According to VASP (PBE), Ge in Si(001) at −3% strain under Sb at Δμ = −0.12 eV has a specific surface energy of 0.466 J m⁻², a clearing potential Δμ_clear of -0.811 eV, a phase-boundary distance of 0.69 eV and a segregation energy ΔE_seg of -0.104 eV.